PBE0-D3(BJ)/SMD//B3LYP-D4 with no outer waters gives the aqueous conversion of [Zr(C5H8NO4)(OH)3(H2O)] (distorted octahedral, singlet, ligand bound by 2 carboxyl O, protonated at amine N) to [Zr(C5H7NO4)(OH)2(H2O)2] (pentagonal bipyramidal, singlet, ligand bound by 1 amine N and 2 carboxyl O) (balanced by liquid water; ligand, in any protonation state: L-glutamate) (remark: not checked against measurements) a ΔG° at 25 °C of 10.1 kJ/mol. r²SCAN predicts that a defect pair of the oxygen interstitial and the hydrogen interstitial (O$_{\mathrm{i}}$–H$_{\mathrm{i}}$) in 4H-carborundum (net magnetization 1 μB (q = 0), 0 μB (q = -1), metastable geometry for q = 0) (remark: one charge is never the lowest (negative U); this method missed its lab check) has a (1−/0) defect level above the top of the valence band of 0.38 eV and a (1−/0) defect level below the bottom of the conduction band of 2.22 eV.